According to HSE06@PBE, Cs2Cd2Br3Cl3 (R-3m, #166) (2/2 superlattice) has a calculated band gap of 2.07 eV.